First-principles data

- ZrSn₃S₇Se (space group P3m1, No. 156): LDA V/N 21.7 Å³ per atom